Compound; Symmetry; Case; Functional; Remark; Result
intermetallic RhAl; Pm-3m, No. 221; B trapped at a vacancy of Al, B with 4 Rh and 1 Al neighbors, incl. vacancy formation, μ_B from α-rhombohedral B, μ_Al from pure Al; r2SCAN; not checked against measurements; heat of solution without zero-point correction 3.25 eV
organosilicate glass (SiCOH) with one methyl group to each Si (modelled as Si22C22O33H66); -; one CH4 molecule, at one cell's lowest site, centred 2.81 Å from the nearest atom of the undisturbed glass, closest contact H to H 2.43 Å; r2SCAN+rVV10; "not checked against measurements; the glass is a bond-switching model"; "insertion energy (from the gas phase, negative when bound) -0.29 eV; zero-point correction to the dissolution energy 0.04 eV"
molybdenum silicide MoSi2; I4/mmm, No. 139; Al dopant on a Si site; PBEsol on r2SCAN geometries; "not checked against measurements; may not be converged with the cell's size"; E_sol(Al), μ_Al = E_bulk(Al), μ_Si = E_bulk(Si) 0.26 eV
TiSi2; Fddd; Co on Ti's site, rich limits set by the pure elements or spontaneous vacancies, ignoring other compounds; r2SCAN; not checked against measurements; "Co impurity formation energy in the Ti-rich limit, referenced to bulk Co 2.14 eV; Co impurity formation energy in the Si-rich limit, referenced to bulk Co 0.56 eV"